ScNbSn in P4/nmm / PET-OMAD-S (machine-learned potential) / largest normal-mode wavenumber at the simulation cell's Brillouin-zone center 231.7 1/cm
Pb2SiC3 in P3m1 / DFT-HSE06 / largest normal-mode wavenumber at the simulation cell's Brillouin-zone center 921.9 1/cm
Cs3AgO in P63/mmc / DFT-r2SCAN / largest normal-mode wavenumber at the simulation cell's Brillouin-zone center 311.6 1/cm
TlLaSTe in R3m / DFT-PBEsol / largest normal-mode wavenumber at the simulation cell's Brillouin-zone center 214.6 1/cm
GaNaFr2ClF5 in I4mm / DFT-PBEsol / largest normal-mode wavenumber at the simulation cell's Brillouin-zone center 464.5 1/cm
BaSrLa2I10 (barium strontium lanthanum iodide) in C2 / PET-OMat-S (machine-learned potential) / largest normal-mode wavenumber at the simulation cell's Brillouin-zone center 130.4 1/cm
PtCu intermetallic in P6_3/mmc / MACE-MPA-0 (machine-learned potential) / largest normal-mode wavenumber at the simulation cell's Brillouin-zone center 218.6 1/cm
ordered Ba0.5Ca0.5Se3 in Amm2 / DFT-r2SCAN / largest normal-mode wavenumber at the simulation cell's Brillouin-zone center 279.2 1/cm